Computed values

According to r2SCAN+rVV10, Ho2O3(110) covered by SiC(110) [F-43m] has a work of separation (WoS) of 2.02 J m⁻², a smallest cross-interface atomic separation of 1.69 Å and an interfacial dipole of 2.60 eV. According to r2SCAN+rVV10, SnO(001) covered by ThN(100) (remark: this method failed a lab check: work of separation) has a work of separation (WoS) of 0.928 J m⁻².